- HfSiO$_4$ (space group I4$_1$/amd), complex of the Si vacancy and a P-for-Si substitution, charge 0, spin 1/2, about C1 symmetry, nucleus: O with 1 O at 1.31 Å and 2 Hf at 2.18 to 2.29 Å, 1.31 Å from the atom with the most spin: r²SCAN on HSE06 geometries (remark: in a test radical the isotropic part was over 25% off the all-electron value) isotropic ¹⁷O hyperfine constant A$_{iso}$ -38.9 MHz, ¹⁷O dipolar hyperfine coupling T (A∥ = a$_{iso}$ + 2T) -47.7 MHz
- reaction Ru(Me-amd)2(CO)2* → Ru(Me-amd)(CO)2* + Me-amd* on Ru(0001) precovered with 5.0 CH3 per nm², 1.59 nm² cell, Me-amd: N,N'-dimethylacetamidinate: harmonic transition-state theory on optB88-vdW//rev-vdW-DF2 (remark: the same calculation in rev-vdW-DF2 missed its lab check on clean surfaces' barriers; any barrier to entering the layer is left out; DFT didn't follow the whole path; may be too fast, as any rise to the separated fragments isn't counted) log10 of the unblocked reaction probability per gas-surface encounter at 300 °C (no blocking by the layer) 0.0